Calculated properties

compound	symmetry	system	theory	remark	result
alpha-GaGeTe	-	H_i center	DD-RSH-CAM	-	transition level above valence band (+1/-1) 0.32 eV; transition level below conduction band (+1/-1) 0.67 eV
Ag2ScInO4	P-3m1	interstitial H	r2SCAN with HSE06 band edges	-	transition level above valence band (+1/0) 2.13 eV; transition level below conduction band (+1/0) 0.05 eV
F6GeK2	P-3m1	Sb_Ge center	r2SCAN with HSE06 band edges	-	transition level above valence band (+1/0) 5.61 eV; transition level below conduction band (+1/0) 3.13 eV; transition level above valence band (0/-1) 6.05 eV; transition level below conduction band (0/-1) 2.69 eV
stannite Ag2CdS4Sn	-	Sr_Ag center	r2SCAN+rVV10 with HSE06 band edges	-	transition level above valence band (+1/0) 1.29 eV; transition level below conduction band (+1/0) 0.02 eV
CsSmSiS4	P212121	Co on Sm's site	DD-RSH-CAM	4f levels left out	transition level above valence band (+2/-1) 1.22 eV; transition level below conduction band (+2/-1) 3.45 eV
monoclinic Ga2O3	-	v_Ga center	HSE	v_Ga(+1) can rearrange into a lower defect; the host may rearrange around v_Ga(+1); v_Ga can rearrange into a lower defect	transition level above valence band (+1/-1) 1.54 eV; transition level below conduction band (+1/-1) 2.64 eV
AcO6TmW	P312	Mn_W center	r2SCAN with HSE06 band edges	4f levels left out	transition level above valence band (+2/+1) 0.47 eV; transition level below conduction band (+2/+1) 4.21 eV; transition level above valence band (+1/0) 1.03 eV; transition level below conduction band (+1/0) 3.65 eV; transition level above valence band (0/-1) 1.44 eV; transition level below conduction band (0/-1) 3.24 eV
Se5Th2	Pbcn	Cl_Se center, site 4c at 0 0.75 0.25	HSE	further charges may be stable	transition level above valence band (+1/0) 1.36 eV; transition level below conduction band (+1/0) 0.00 eV